First-principles data

- Ir on SiGe(001): r2SCAN interface energy E_int -0.89 J m-2
- orthorhombic ScAlN2(110) [wurtzite (10-10)] grown on tetragonal AgInSe2(110): r2SCAN+rVV10 with HSE06 band edges valence-band edge of the film above that of the substrate -0.80 eV, conduction-band edge of the film above that of the substrate 2.52 eV
- Ge impurity on the Ga site at the interface between TiN(111) and GaN(10-10), 3.03×10¹⁴ cm⁻²: r2SCAN (remark: a nearly equal site gives another shift; the reference site may not be converged; a lone dopant may differ; an idealized interface; this method failed its lab check on Si and Ge) interfacial segregation energy relative to bulk GaN -1.82 eV
- P63/mmc Ta4AlC3(0001) on P63/mmc WS2(0001): r2SCAN+rVV10 smallest cross-interface atomic separation 2.51 Å, interface dipole potential 0.46 eV
- BaSnO3/KNbO3 on LaScO3(001): a dielectric-dependent hybrid + spin-orbit coupling valence-band edge of the first layer above that of the second layer -0.608 eV, theoretical bandgap of the first layer 3.431 eV, theoretical bandgap of the second layer 2.785 eV
- TaIr3 on InAlAs2(110): r2SCAN with HSE06 band edges (remark: this method failed its lab check) Schottky barrier to the conduction band 0.48 eV, Schottky barrier to the valence band 0.88 eV
- tetragonal MnF2(110) contacted by hexagonal Pd2Ge(10-11): r2SCAN+rVV10 with HSE06 band edges (remark: this method failed a lab check: a barrier's change between two metals on one substrate) Schottky barrier to the conduction band 2.42 eV, Schottky barrier to the valence band 2.40 eV
- AlN(10−10)/Ag(001) interface: r2SCAN+rVV10 with HSE06 band edges Schottky barrier to the conduction band 3.09 eV